{"formula": "AcZn2PAs3N", "sg": "Cm, #8", "xc": "PET-OMat-S (machine-learned potential)", "highest phonon frequency at q = 0 for the cell used in the calculation [cm^-1]": 833.5}
{"formula": "Hg4Se3S", "sg": "P-43m, #215", "xc": "PBEsol", "highest phonon frequency at q = 0 for the cell used in the calculation [cm^-1]": 235.8, "alloy formation enthalpy from the F-43m parent compounds HgSe and HgS [meV/atom]": 3.558}
{"formula": "RbK3Cu4O4", "sg": "Imm2, #44", "xc": "r2SCAN", "highest phonon frequency at q = 0 for the cell used in the calculation [cm^-1]": 630.0, "alloy formation enthalpy from the Cmcm parent compounds KCuO and RbCuO [meV/atom]": 4.833}
{"formula": "SrFe2O6", "sg": "P-31m, #162", "xc": "r2SCAN", "remark": "not the ground state", "highest phonon frequency at q = 0 for the cell used in the calculation [cm^-1]": 694.8, "maximum site-projected spin moment [μB]": 2.384}
{"formula": "MgZnSeS", "sg": "Cc", "xc": "r2SCAN", "highest phonon frequency at q = 0 for the cell used in the calculation [cm^-1]": 345.4, "alloy formation enthalpy from the I-42d parent compounds MgZnSe2 and MgZnS2 [meV/atom]": 4.395}
{"formula": "As2SSe2", "sg": "C2/m, #12", "xc": "rVV10", "highest phonon frequency at q = 0 for the cell used in the calculation [cm^-1]": 246.2}
{"formula": "LiTeO3F", "sg": "C2/m, #12", "xc": "r2SCAN+D3(BJ)", "highest phonon frequency at q = 0 for the cell used in the calculation [cm^-1]": 893.0}
{"formula": "nickel digermanide", "sg": "Fm-3m, #225", "xc": "HISS", "highest phonon frequency at q = 0 for the cell used in the calculation [cm^-1]": 249.4}
{"formula": "CuGaSeTe", "sg": "I2_12_12_1, #24", "xc": "SevenNet-l3i5 (machine-learned potential)", "highest phonon frequency at q = 0 for the cell used in the calculation [cm^-1]": 211.2}
{"formula": "V3Mn6ZnCd2", "sg": "Cmmm, #65", "xc": "SevenNet-0 (machine-learned potential)", "remark": "doubtful: it relaxed to a cell whose proportions differ from the given one's by over 8%", "highest phonon frequency at q = 0 for the cell used in the calculation [cm^-1]": 253.6, "alloy formation enthalpy from the P4/mmm parent compounds VMn2Zn and VMn2Cd [meV/atom]": 19.25}
{"formula": "Na3LiZr2Se6", "sg": "C2/m, #12", "xc": "PBEsol", "highest phonon frequency at q = 0 for the cell used in the calculation [cm^-1]": 299.9, "alloy formation enthalpy from the C2/m parent compounds Na2ZrSe3 and Li2ZrSe3 [meV/atom]": 9.697, "hole effective mass (harmonic mean over directions) [m₀]": 0.452}
{"formula": "niobium dioxyfluoride", "sg": "Cc, #9", "xc": "HSE06+D3(BJ)", "highest phonon frequency at q = 0 for the cell used in the calculation [cm^-1]": 1038}
{"formula": "MnFeInGa", "sg": "Pmmm", "xc": "SevenNet-l3i5 (machine-learned potential)", "highest phonon frequency at q = 0 for the cell used in the calculation [cm^-1]": 254.8}
{"formula": "N4I3BrCl4", "sg": "P-1, #2", "xc": "r2SCAN+D3(BJ)", "remark": "doubtful: the cell may not be fully relaxed", "highest phonon frequency at q = 0 for the cell used in the calculation [cm^-1]": 2403}
{"formula": "EuPdZnAl2", "sg": "Fmm2, #42", "xc": "SevenNet-l3i5 (machine-learned potential)", "highest phonon frequency at q = 0 for the cell used in the calculation [cm^-1]": 280.6}
{"formula": "SnGeO2", "sg": "P4mm", "xc": "rVV10", "highest phonon frequency at q = 0 for the cell used in the calculation [cm^-1]": 513.8}
{"formula": "K2In2PbSn", "sg": "P4mm, #99", "xc": "r2SCAN", "highest phonon frequency at q = 0 for the cell used in the calculation [cm^-1]": 140.1}
{"formula": "BaLa2Ca3", "sg": "P4/mmm, #123", "xc": "PET-OMat-S (machine-learned potential)", "highest phonon frequency at q = 0 for the cell used in the calculation [cm^-1]": 154.3}
{"formula": "AgCuGa2SeSTe2", "sg": "P1", "xc": "HSE06", "highest phonon frequency at q = 0 for the cell used in the calculation [cm^-1]": 317.6, "alloy formation enthalpy from the C2 parent compounds AgCuGa2Se2Te2 and AgCuGa2S2Te2 [meV/atom]": -0.855}
{"formula": "Ca4ClF7", "sg": "Pm", "xc": "PBEsol", "highest phonon frequency at q = 0 for the cell used in the calculation [cm^-1]": 414.8}
{"formula": "Ag2GaO4", "sg": "I4_1/a, #88", "xc": "MACE-MPA-0 (machine-learned potential)", "highest phonon frequency at q = 0 for the cell used in the calculation [cm^-1]": 537.5}
{"formula": "Na3Ag3SbAs", "sg": "R3m, #160", "xc": "HSE06", "highest phonon frequency at q = 0 for the cell used in the calculation [cm^-1]": 237.5, "alloy formation enthalpy from the R-3m parent compounds Na3Ag3Sb2 and Na3Ag3As2 [meV/atom]": 3.070}
{"formula": "SiSSe", "sg": "Cc", "xc": "PBE0", "highest phonon frequency at q = 0 for the cell used in the calculation [cm^-1]": 533.1}
{"formula": "Mg2CdZnTe4", "sg": "Pmm2, #25", "xc": "HSE06", "highest phonon frequency at q = 0 for the cell used in the calculation [cm^-1]": 263.9, "alloy formation enthalpy from the Pmm2 parent compounds Cd3ZnTe4 and Mg3ZnTe4 [meV/atom]": 1.348}
{"formula": "strontium orthostannate", "sg": "Pbam, #55", "xc": "PBEsol", "highest phonon frequency at q = 0 for the cell used in the calculation [cm^-1]": 582.5}
{"formula": "Ba2Y2Ag2S4TeSe", "sg": "Amm2, #38", "xc": "r2SCAN", "highest phonon frequency at q = 0 for the cell used in the calculation [cm^-1]": 270.0}
{"formula": "Pb2Sb2O4IBr", "sg": "Pm, #6", "xc": "HSE06", "highest phonon frequency at q = 0 for the cell used in the calculation [cm^-1]": 594.2, "alloy formation enthalpy from the P21/m parent compounds PbSbO2I and PbSbO2Br [meV/atom]": 2.368}
{"formula": "CdZn2S2Se", "sg": "Imm2", "xc": "SevenNet-l3i5 (machine-learned potential)", "highest phonon frequency at q = 0 for the cell used in the calculation [cm^-1]": 286.3}
{"formula": "LaIn3Cu4O8", "sg": "R-3m", "xc": "PBEsol", "highest phonon frequency at q = 0 for the cell used in the calculation [cm^-1]": 671.7, "Hill-averaged shear modulus GH [GPa]": 31.80, "E_VRH [GPa]": 87.92, "elastic constant C11 [GPa]": 160.5, "elastic constant C12 [GPa]": 76.65, "elastic constant C13 [GPa]": 103.5}
{"formula": "CsO4I", "sg": "I4_1/amd, #141", "xc": "HSE06", "highest phonon frequency at q = 0 for the cell used in the calculation [cm^-1]": 893.0}
{"formula": "NiAg3", "sg": "C2/m, #12", "xc": "EAM (force field)", "highest phonon frequency at q = 0 for the cell used in the calculation [cm^-1]": 214.5}
{"formula": "ZrTiTa2Si2", "sg": "I4mm, #107", "xc": "PET-OMAD-S (machine-learned potential)", "highest phonon frequency at q = 0 for the cell used in the calculation [cm^-1]": 383.1}